Calculated properties

SnGe4Si (P3m1, #156) by HSE06 (remark: doubtful: it includes the strain energy of another functional's geometry) -> formation energy per atom 0.07 eV/atom